DFT results

Q: What does PBE give for a neutral Si interstitial in Co3NiSi8 (Cmmm) (24-atom cell)?
A: The density of states within about 0.4 eV of the Fermi energy is 0.242 states/eV per atom.